Calculated properties

- Ti2PSe2 (0001) surface (space group P63/mmc): r2SCAN vacuum work function 5.35 eV
- Co2NiPt3 (0001) surface (space group P-3m1): r2SCAN vacuum work function 4.88 eV
- RhBi4 (space group Ia-3d), (100) surface: r²SCAN+rVV10 vacuum work function 3.94 eV
- Sc2Fe3Co (10-12) surface (space group P63/mmc): r2SCAN vacuum work function 3.27 eV
- Sr3Be2ZnSi3 (space group Cmcm), (010) surface: r2SCAN vacuum work function 3.41 eV
- SnGe8 (space group P-3), (10-10) surface: r²SCAN+rVV10 vacuum work function 4.75 eV
- CoNiB (101) surface (space group P4/mbm): r2SCAN vacuum work function 4.66 eV
- Ti4WC4N (101) surface (space group C2/m): r2SCAN vacuum work function 3.59 eV